Compound; Symmetry; Method; Remark; E_f [eV/atom]
trigonal ZrHfAlC (zirconium hafnium aluminum carbide); P-3m1; r2SCAN; -; -0.79
rhombohedral Ta2V3Cu intermetallic; R-3m; LDA; -; -0.02
monoclinic Na3In3Se2S4; C2/m; PET-OMAD-S (machine-learned potential); -; -0.86
orthorhombic Al5N3O3; Pmm2; SCAN; -; -2.37
tetragonal V3Mo2Rh intermetallic; P4/mmm; rSCAN; doubtful: it includes the strain energy of another functional's geometry; -0.22
rhombohedral BaSr2Lu4O9 (barium strontium lutetium oxide); R3; r2SCAN+D3(BJ); -; -3.56
cubic Hf3Sn intermetallic; Pm-3n; PBEsol; -; -0.27
tetragonal InB3N4; P-4m2; BLYP; doubtful: it includes the strain energy of another functional's geometry; -0.55
tetragonal Ba2AuO4 (barium gold oxide); I4/mmm; LDA; -; -2.05
rhombohedral Sr2Cu3Ge (strontium copper germanide); R-3m; MACE-MPA-0 (machine-learned potential); -; -0.10
tetragonal TaTiZnGa intermetallic; I-4m2; HSE06; -; -0.27
tetragonal Ca3Mg2Al intermetallic; P4/mmm; PBEsol; -; -0.13
trigonal SrYAu2Zn2 intermetallic; P-3m1; LDA; -; -0.63
tetragonal PtRh3 intermetallic; P4/mmm; SCAN+rVV10; -; -0.04
rhombohedral Hg3ZnSTe3; R3m; mBEEF; -; -0.30
Mg4MnRu3Al4; Immm; MACE-MPA-0 (machine-learned potential); -; -0.17
rhombohedral LiIrS2 (lithium iridium sulfide); R-3m; RPA@r2SCAN; -; -0.86
rhombohedral In3Al2Sb3As2; R3m; PET-OMat-S (machine-learned potential); -; -0.16
Zr4CoPd; P4/mmm; r2SCAN; doubtful; -0.35
defect chalcopyrite ZnGa2Te4; -; AM05; doubtful: it includes the strain energy of another functional's geometry; -0.31
Na2InGaTe4; I-42m; PET-OMat-S (machine-learned potential); -; -0.56
rhombohedral Ca2In4S7O; R3m; LDA; doubtful: it includes the strain energy of another functional's geometry; -1.20
tetragonal RhZn2In intermetallic; I-4m2; PBEsol; -; -0.26
cubic Pd3PtAl8 intermetallic; Pm-3m; r2SCAN; -; -0.73
tetragonal BeZnS2 (beryllium zinc sulfide); P-4m2; LAK; -; -1.13
hexagonal La2S2HF; P-6m2; RPA@r2SCAN; -; -2.58
orthorhombic Ta2VSi2Ge; Cmmm; AM05; doubtful: it includes the strain energy of another functional's geometry; -0.27
orthorhombic TaRuIrAl intermetallic; Pmmm; SCAN+rVV10; -; -0.78
triclinic Hf2ZrTiS4Se4; P1; LDA; doubtful: it includes the strain energy of another functional's geometry; -1.44
Mg2CdHgSe4; I-4; MACE-MPA-0 (machine-learned potential); -; -0.83
PdP2O6; Pmna; PBEsol; -; -1.77
orthorhombic Ti3Ta2NbCu3Ru3; Cmm2; PET-OMat-S (machine-learned potential); -; -0.25